RPBE//rev-vdW-DF2 gives the reaction MoOF4(g) + 1/2 (CH3)2NNH2(g) → Mo(s) + CO(g) + 1/2 N2(g) + 4 HF(g) (remark: this method missed its lab check, putting depositions too far uphill) a reaction energy (electronic) of 2.83 eV, a free energy change of the reaction at 200 °C, 1 bar of each gas of -0.09 eV, a free energy change of the reaction at 300 °C, 1 bar of each gas of -0.65 eV and a free energy change of the reaction at 400 °C, 1 bar of each gas of -1.21 eV.